1. Al self-diffusion along a Σ5 (210)[001] symmetric tilt GB in face-centered cubic Al: DFT (r2SCAN) (remark: this method missed its lab check) V_Al migration barrier along [001] 0.37 eV, V_Al migration barrier along [1-20] 0.37 eV, E_m of the Al self-interstitial along [001] 0.38 eV
2. Al self-diffusion along the coincidence interface of Al(111) with Ti-terminated TiN(111), 13:12 coincidence cell, rotation angle 16.1°, TiN strained by -1.7% and -1.7%: DFT (PBEsol) (remark: the same calculation in r2SCAN missed its lab check; an idealized interface) V_Al migration barrier along [-101] 0.43 eV, V_Al migration barrier along [1-21] 0.43 eV, E_m of the Al self-interstitial along [-101] 0.21 eV, E_m of the Al self-interstitial along [1-21] 0.21 eV